DFT results

formula & space group & system & functional & remark & result \\
\hline
orthorhombic Ni$_{5}$Fe$_{4}$(0 1 0) slab & Immm, #71 & 4.4 Å film & DFT (PBEsol) & - & average nearest-neighbor distance 2.390 angstrom; smallest interatomic separation 2.267 angstrom \\
monoclinic TaTiO$_{4}$ & P2$_{1}$/c, #14 & - & r2SCAN meta-GGA & - & largest single-site spin moment (m$_{max}$) 0.694 μ_B; N(E) within ~0.4 eV of E$_{F}$ 0.231 states/eV per atom; DOS spin polarization near E$_{F}$ 78.10 % \\
monoclinic Be$_{2}$Si$_{2}$P$_{3}$As & C2, #5 & antimony incorporated on the arsenic sublattice, 1 in 6 & HSE06 hybrid DFT & doubtful: it includes the strain energy of another functional's geometry & substitutional energy 1.14 eV \\
cubic InAg$_{2}$Zr & Fm$\bar{3}$m, #225 & - & DFT (PBEsol) & - & N(E) within ~0.2 eV of E$_{F}$ 0.372 states/eV per atom; average Fermi velocity 6.436 10⁵ m/s; VRH shear modulus G 30.80 GPa; modulus of elasticity (Hill average) 85.12 GPa; elastic stiffness c11 130.5 GPa; elastic stiffness c12 114.8 GPa \\
rhombohedral GaCdSbS & R3m, #160 & - & r2SCAN+rVV10 & - & theoretical maximum gap around the Fermi energy 0.517 eV; theoretical E$_{gap}$ (HOMO-LUMO) 0.517 eV \\
tetragonal AlRu$_{4}$Sc$_{2}$Mg & P4/mmm, #123 & germanium incorporated on the aluminum sublattice, 1 in 4 & r2SCAN meta-GGA & - & N(E) within ~0.4 eV of E$_{F}$ 0.938 states/eV per atom \\
cubic ordered Ba$_{0.5}$Sr$_{0.25}$Ca$_{0.25}$ & F$\bar{4}$3m, #216 & - & r2SCAN-L & doubtful: it includes the strain energy of another functional's geometry & enthalpy of formation 0.02 eV atom⁻¹ \\
monoclinic MnCaGe$_{2}$O$_{7}$ & C2, #5 & vanadium incorporated on the germanium sublattice, 1 in 6 & DFT (PBEsol) & - & net spin magnetic moment per cell 10 μ_B; largest single-site spin moment (m$_{max}$) 3.227 μ_B \\